* La2NiSi3 (P-6m2), neutral H interstitial, 24-atom cell, from the pure elements: PBE (remark: doubtful: it includes the strain energy of another functional's geometry) formation enthalpy -0.3 eV